DFT-LDA gives AlN, layered hexagonal, buckling suppressed by constraint, Si dopant on 6.25% and compensating V_cation on 2.08% of cation sites (film constrained in plane to the (0001) net of the wurtzite phase, equibiaxial strain -2%, alloy modeled by one Al₄₄Si₃N₄₈ SQS) (remark: not checked against measurements) an energy relative to the wurtzite film of 532.8 meV per formula unit.

r2SCAN meta-GGA gives Zn-Hf co-doped h-BN-like AlN (8.33% Zn, 8.33% Hf of cation sites), constrained to be planar (film constrained in plane to the (0001) net of the wurtzite phase, equibiaxial strain -3%, alloy modeled by one Al₄₀Zn₄Hf₄N₄₈ SQS) (remark: not checked against measurements) an energy relative to the wurtzite film of 587.5 meV per formula unit.

DFT (PBEsol) gives Ca-Si co-doped h-BN-like GaN (16.7% Ca, 16.7% Si of cation sites), constrained to be planar (film constrained in plane to the (0001) net of the wurtzite phase, equibiaxial strain 0%, alloy modeled by one Ga₃₂Ca₈Si₈N₄₈ SQS) (remark: not checked against measurements) an energy relative to the wurtzite film of 470.4 meV per formula unit.

r2SCAN+rVV10 gives layered hexagonal (held flat) AlN with Zr on 6.25% of the cation sites and compensating vacancies on 2.08% of the cation sites (clamped to the wurtzite phase's (0001) plane at 0% biaxial strain, one quasi-random Al44Zr3N48 cell) (remark: not checked against measurements) an energy relative to the wurtzite film of 327.6 meV per formula unit.

r2SCAN+rVV10 predicts that AlN, layered hexagonal, buckling suppressed by constraint, Hf dopant on 6.25% and compensating V_cation on 2.08% of cation sites (film constrained in plane to the (0001) net of the wurtzite phase, equibiaxial strain +1%, alloy modeled by one Al₄₄Hf₃N₄₈ SQS) (remark: not checked against measurements) has an energy relative to the wurtzite film of 286.0 meV per formula unit.

DFT-LDA predicts that Mg-Ti co-doped h-BN-like AlN (8.33% Mg, 8.33% Ti of cation sites), constrained to be planar (film constrained in plane to the (0001) net of the wurtzite phase, equibiaxial strain -1%, alloy modeled by one Al₄₀Mg₄Ti₄N₄₈ SQS) (remark: not checked against measurements) has an energy relative to the wurtzite film of 361.4 meV per formula unit.